{"formula": "Ni2NdSi2", "sg": "I4/mmm, No. 139", "xc": "DFT (r2SCAN)", "remark": "4f moments left out", "net magnetization [μB per atom]": 0.0}
{"formula": "D019 Fe3Ge", "sg": "P63/mmc, No. 194", "xc": "DFT (r2SCAN)", "net magnetization [μB per atom]": 1.9, "measured": "saturation moment per atom = 1.65 μB (ε (hexagonal))"}
{"formula": "Y2BrCl5", "sg": "Cm", "xc": "r²SCAN+rVV10", "net magnetization [μB per atom]": 0.0}
{"formula": "PtNa2H2", "sg": "I4/mmm, No. 139", "xc": "DFT (r2SCAN)", "net magnetization [μB per atom]": 0.0}